DFT results

tetragonal Rb2Ca2SbBi [P4mm, no. 99] was studied in HISS+SOC, where its calculated bandgap energy equals 1.58 eV.
Within WC, rhombohedral thallium bismuth selenide [R3m, no. 160] is found to have a calculated bandgap energy of 0.45 eV.
Within r²SCAN+D3(BJ), monoclinic Li2TeIBr5 [Cm, no. 8] (ε_[100] = -1%, uniaxial) is found to have a calculated bandgap energy of 2.23 eV.
Within DFT-HSE06, hexagonal intermetallic SrPt3Ag2 [P6/mmm, no. 191] is found to have a calculated bandgap energy of 0.00 eV.
Within v2-sregTM, orthorhombic mercury magnesium telluride HgMg3Te4 [Amm2, no. 38] (uniaxially strained by +2% along [001], zero transverse strain) is found to have a calculated bandgap energy of 1.16 eV.
Within r²SCAN+rVV10, Ba2CoAuN [P4/mmm] (at 1.5 GPa) is found to have a calculated bandgap energy of 0.00 eV.
Within SOGGA11-X, Be4Se3O [P-43m] (-1% uniaxial strain along [110]) is found to have a calculated bandgap energy of 4.37 eV.
orthorhombic rubidium sodium hydride RbNa2H3 [Immm, no. 71] was studied in r²SCAN0, where its calculated bandgap energy equals 5.03 eV.